orthorhombic Ba₅SSe₄ in Immm, No. 71 by MACE-MPA-0 (machine-learned potential) -> K0 42 GPa
tetragonal Cs₂LiDyBr₆ in P4/mmm, No. 123 by PET-OMat-S (machine-learned potential) -> K0 15 GPa
orthorhombic CsRb₂CdF₅ in Immm, No. 71 by SevenNet-l3i5 (machine-learned potential) -> K0 29 GPa
monoclinic Ca₄Ru₂CoIrSn₈ in Cm, No. 8 by MACE-MPA-0 (machine-learned potential) -> K0 66 GPa
ScMnRuSi2 in I-4m2 by PET-OMat-S (machine-learned potential) -> K0 146 GPa
trigonal Nb₃TiC₂Ge₂ in P3m1, No. 156 by SevenNet-l3i5 (machine-learned potential) -> K0 156 GPa
Nb2VSi2 in P4/mbm by PET-OMat-S (machine-learned potential) -> K0 188 GPa
orthorhombic Nb₂Cr₆Sn in Immm, No. 71 by PET-OMat-S (machine-learned potential) -> K0 179 GPa
monoclinic Sr₂AlGeP in P2₁/m, No. 11 by PBEsol -> K0 35 GPa
tetragonal MoCo₂Ni in I-4m2, No. 119 by PET-OMat-S (machine-learned potential) -> K0 218 GPa
ScAl2Si in I-4m2 by PET-MAD-S 1.6 (machine-learned potential) -> K0 90 GPa
monoclinic Ag₄Ge₂S₄TeSe in Cm, No. 8 by PET-OMat-S (machine-learned potential) -> K0 47 GPa